SrBaTi2O6 (P4/mmm, #123) by DFT (PBEsol) (remark: doubtful) => hole mass (harmonic mean over directions) 1.150 m_e
potassium aurate(III) (KAuO2) (Cmcm, #63), +1% uniaxial strain along [001] by DFT (PBE) (remark: doubtful) => hole mass (harmonic mean over directions) 2.335 m_e
In2SiF6 (Fm-3m) by DFT (PBEsol) (remark: doubtful) => hole mass (harmonic mean over directions) 1.842 m_e
scheelite SrWO4 (I41/a), +3.6% uniaxial strain along [001] by DFT (PBE) => hole mass (harmonic mean over directions) 2.493 m_e
YYbAl2O6 (P-3m1, #164), +3.6% shear strain between [1-100] and [0001] by DFT (PBEsol) (remark: 4f levels left out) => hole mass (harmonic mean over directions) 1.152 m_e, energy relative to the unstrained cell 6.228 meV/atom, shear stress 4.836 GPa
LuSiGeTaO8 (I-4m2, #119) by DFT (r2SCAN) (remark: doubtful) => hole mass (harmonic mean over directions) 1.618 m_e
ordered Sc0.5In0.5N (P4/mmm, #123) by WC (remark: doubtful) => hole mass (harmonic mean over directions) 0.523 m_e
MgZnO2 (P-3m1), +1.2% uniaxial strain along [11-20] by DFT (PBEsol) => hole mass (harmonic mean over directions) 1.247 m_e, energy relative to the unstrained cell 1.009 meV/atom, uniaxial stress, positive in tension 2.837 GPa
B2NP (Cm, #8), -0.75% biaxial strain in the (001) plane by DFT (PBEsol) => hole mass (harmonic mean over directions) 0.385 m_e, energy relative to the unstrained cell 1.717 meV/atom, mean in-plane stress, positive in tension -4.065 GPa
ferric niobate (FeNbO4) (Cmmm, #65) by DFT (PBE) => hole mass (harmonic mean over directions) 1.009 m_e, largest spin moment on one atom 4.063 μB
Al6PAs5 (Cm, #8) by DFT (r2SCAN) => hole mass (harmonic mean over directions) 0.282 m_e
ordered Ge0.2Si0.8 (R3m, #160) by DFT (PBEsol) => hole mass (harmonic mean over directions) 0.189 m_e